Calculated properties

When a surface Mo atom (bonded to 2 O and 10 Mo, and to O of the adsorbate; 1.1 Å below the adsorbate-free surface's top heavy atom) beside intact adsorbed MeCHO on Mo(110) surface with a 1/2 ML (2×1) oxygen overlayer in threefold sites (surface coverage 0.89 nm⁻²) is calculated with r2SCAN on r2SCAN+rVV10 geometries, the Bader charge on Mo in the ground state is 0.83 e and the Bader charge of Mo with the core hole (hole charge included) is 0.36 e.